AM05 run on cubic elemental sulfur (Pm-3m, No. 221), under uniaxial strain of +1.5% in the [111] direction finished: DOS within ~0.2 eV of EF = 0.448 states/eV per atom, average electron speed at the Fermi level = 15.11 10⁵ m/s
rVV10 run on Na3Pb2 (C2/m) (remark: doubtful) finished: DOS within ~0.2 eV of EF = 0.315 states/eV per atom
DFT (r2SCAN) run on monoclinic Nb2TiRe (P2/m, No. 10) finished: DOS within ~0.2 eV of EF = 0.975 states/eV per atom, average electron speed at the Fermi level = 4.158 10⁵ m/s
DFT (r2SCAN) run on CaCdSn (P-62m) finished: DOS within ~0.2 eV of EF = 0.081 states/eV per atom
DFT-PBEsol run on Ti3MoSi3Ge (Pm), +1% biaxial strain in the (001) plane finished: DOS within ~0.2 eV of EF = 0.592 states/eV per atom, elastic strain energy = 1.303 meV per atom, average of the two in-plane principal stresses (tension taken as positive) = 1.805 GPa
DFT (LDA) run on cubic indium metal (I-43d, No. 220), (001) biaxial strain, ε = -1% (remark: doubtful: the k-mesh, or the interpolation on it, may be too coarse) finished: DOS within ~0.2 eV of EF = 0.519 states/eV per atom
DFT (LDA) run on tetragonal ordered GeZnSe0.5Te1.5 (P4/mmm, No. 123), at the lattice parameters of Ge2Sn2SeTe3 (remark: doubtful) finished: DOS within ~0.2 eV of EF = 0.297 states/eV per atom
rev-vdW-DF2 run on trigonal ZrTaSnSe6 (P3m1, No. 156), under uniaxial strain of +0.5% in the [11-20] direction finished: DOS within ~0.2 eV of EF = 0.309 states/eV per atom, elastic strain energy = 0.185 meV per atom, stress along the uniaxial loading direction (positive for tension) = 0.507 GPa
DFT-PBE run on gamma-titanium monohydride (P42/mmc, No. 131), (001) biaxial strain, ε = +3% finished: DOS within ~0.2 eV of EF = 0.640 states/eV per atom, average electron speed at the Fermi level = 2.444 10⁵ m/s, elastic strain energy = 9.612 meV per atom, average of the two in-plane principal stresses (tension taken as positive) = 4.872 GPa
DFT-PBE run on orthorhombic ZrTi2N3 (Immm, No. 71), [010] axis strained by -3%, remaining dimensions unchanged finished: DOS within ~0.2 eV of EF = 0.406 states/eV per atom, elastic strain energy = 17.93 meV per atom, stress along the uniaxial loading direction (positive for tension) = -18.76 GPa
r2SCAN+rVV10 run on hexagonal ThAl2 (P6/mmm, No. 191), under uniaxial strain of +2.4% in the [0001] direction finished: DOS within ~0.2 eV of EF = 0.194 states/eV per atom
DFT-PBEsol run on cubic Ag3Sb (Pm-3m, No. 221), at p = 5 GPa finished: DOS within ~0.2 eV of EF = 0.280 states/eV per atom
revPBE run on Pd (I4/mmm) finished: DOS within ~0.2 eV of EF = 1.491 states/eV per atom, average electron speed at the Fermi level = 4.230 10⁵ m/s
optB88-vdW run on 1T-platinum ditelluride finished: DOS within ~0.2 eV of EF = 0.438 states/eV per atom
DFT-PBE run on hexagonal W2MoN3 (P-6m2, No. 187) finished: DOS within ~0.2 eV of EF = 0.529 states/eV per atom
revTPSS run on hexagonal ordered Ta0.5Nb0.5N (P-6m2, No. 187), (10-10) biaxial strain, ε = +2.4% finished: DOS within ~0.2 eV of EF = 0.176 states/eV per atom, average electron speed at the Fermi level = 4.207 10⁵ m/s